Simulation summary

r²SCAN on HSE06 geometries gives S on O's site in monoclinic ZrO2 (space group P21/c) (charge -1, spin 1/2, on the O site with 3 Zr at a mean 2.09 Å, about C1 symmetry, nucleus: Zr with 6 O at 2.15 to 2.29 Å and 1 S at 2.42 Å, with the most spin) (remark: hardly checked against measurements for such a metal; much of the isotropic part may be the PAW potential's error; the isotropic part is numerically unsure by about 3 MHz; the orbital term is left out, and may be large; the isotropic part lacks core polarization; in a test radical the isotropic part was over 25% off the all-electron value) an isotropic component of the ⁹¹Zr hyperfine tensor of 46.0 MHz.